Task: estimate the HSE06 ΔSCF on r2SCAN+rVV10 geometries result for a surface Zn atom (bonded to 4 O, and to Ti of the adsorbate; 1.4 Å below the adsorbate-free surface's top heavy atom) beside the adsorbed product of the step Ti(OiPr)4 → Ti(OiPr)3* + OiPr* on bare wurtzite ZnO(10-10) (coverage 0.75 per nm²) (remark: its lab check passed, but had no case like this; its calibration, in a metal, may not carry over; the product may have lower forms).
Answer: Zn 2p3/2 core ionization energy (relative to the vacuum level of the surface with no adsorbate, calibrated using one experimental peak) 1026.89 eV